Computed values

compound  case  theory  remark  log10 of the forward rate constant from the adsorbed state (s⁻¹) at 250 °C
β-Si₃N₄(0001) surface terminated with 6.0 OH nm⁻² and 6.0 NH nm⁻²  reaction O-[C3H9Si]* + Hf(NMe2)4 → O-Hf(NMe2)3* + [C3H9Si]NMe2 (Hf(NMe2)4 = tetrakis(dimethylamido)hafnium) at a full inhibitor layer of (dimethylamino)trimethylsilane (bound by SiMe3(NMe2) + H* → SiC3H9* + C2H7N; 2.0 per nm²), less one molecule per cell,, 1.50 nm² cell, gas at 10 Pa  transition-state theory on rev-vdW-DF2//r²SCAN+rVV10  not checked against measurements; an unconfirmed saddle; the slab has a lower form; with estimated vibrations  -10.9
non-crystalline Al₂O₃ with 7.2 surface OH groups per square nanometer  reaction Mo(MeCp)(CO)2(NO) → Mo(MeCp)(CO)(NO)* + CO (Mo(MeCp)(CO)2(NO) = dicarbonyl(methylcyclopentadienyl)(nitrosyl)molybdenum) at a full inhibitor layer of acetic acid (bound by AcOH + OH* → C2H3O2* + H2O; 5.4 per nm²), less one molecule per cell,, 1.11 nm² cell, gas at 10 Pa  transition-state theory on ωB97M-V//r²SCAN+rVV10  not checked against measurements; one patch of a glass that a learned potential made; the reference layer relaxed to a lower form; the slab has a lower form; with estimated vibrations  -15.8
non-crystalline SiO₂ with 4.1 surface OH groups per square nanometer  reaction Mo(CO)6 → Mo(CO)5* + CO at a full inhibitor layer of butanoic acid (bound by nPrCOOH + OH* → C4H7O2* + H2O; 3.4 per nm²), less one molecule per cell,, 1.45 nm² cell, gas at 10 Pa  transition-state theory on HSE06-D3(BJ)//r²SCAN+rVV10  not checked against measurements; one patch of a glass that a learned potential made; the slab has a lower form; with estimated vibrations  -0.6
bare W(110) slab  reaction HfCp(NMe2)3 → Hf(C5H5)(NMe2)2* + NMe2* (HfCp(NMe2)3 = (cyclopentadienyl)tris(dimethylamido)hafnium) at a full inhibitor layer of 2,2,6,6-tetramethyl-3,5-heptanedione (enol) (bound by Hthd → C11H19O2* + ½ H2; 1.3 per nm²), 1.48 nm² cell, gas at 10 Pa  transition-state theory on rev-vdW-DF2//r²SCAN+rVV10  not checked against measurements; from a constrained structure, not a true saddle; the inhibitors move aside, over an unknown barrier; with estimated vibrations  -23.2
amorphous HfO2 with 6.7 OH per nm²  reaction imidazole → N2C3H3* + H* (by N-H scission), 1.19 nm² cell, gas at 10 Pa  transition-state theory on ωB97M-V//r²SCAN+rVV10  r2SCAN+rVV10 missed its lab check on sticking probabilities; one patch of a glass that a learned potential made; with estimated vibrations  6.5